{"formula": "olivine manganese(II) orthogermanate", "xc": "HSE06, on the structure from r2SCAN+U", "electronic dielectric constant": 3.52}